Calculated properties

r2SCAN+SOC gives MgGa2SeSTe2 in P1 a formation energy from the elements of -0.78 eV per atom.
EAM (force field) predicts that TiTa4Mo in C2/m has a volume per atom of 17.5 Å^3/atom.
PET-OMat-S (machine-learned potential) predicts that BaCu2 in P6/mmm has a compression modulus of 42 GPa.
N12 predicts that CaMgTl2Br6 in R-3 has an orientationally averaged electronic relative permittivity ε_r,∞ of 3.842, a long-wavelength refractive index n_∞ averaged over polarisation directions of 1.960 and a refractive index difference n_e − n_o of -0.059.
r2SCAN predicts that ZnCd4S2Se3 in R3m has a computed E_g of 1.05 eV.
HSE06 gives cobalt phosphosulfide in Pmn2_1 (+2% strain applied along the [100] axis) a computed E_g (direct) of 2.089 eV, a strain energy of 4.121 meV per atom and an axial stress under uniaxial loading (tensile positive) of 4.950 GPa.
GAM predicts that CsBiSTe in R3m has a CBM effective mass of 0.19 m_e.
r2SCAN+rVV10 gives Ta3C2 in R-3m a volume per atom of 12.7 Å^3/atom.